Computed values

crystal  space group  system  theory  result
GaB₅P₃As₃  P3m1  Ge on the B site (site 3 of 5), 1 in 15  r²SCAN  density of states within about 0.4 eV of the Fermi level 0.118 states/eV per atom
ε-Cu₃Sb  Pmmn  (100) facet, 4.3 Å film  r²SCAN  work function 4.27 eV
YAlO3  Pnma  (100) surface, 5.3 Å film  PBEsol  ionization energy 5.80 eV
InBAs2  P3m1  neutral O interstitial, 36-atom cell, from the pure elements  PBEsol  formation energy -1.47 eV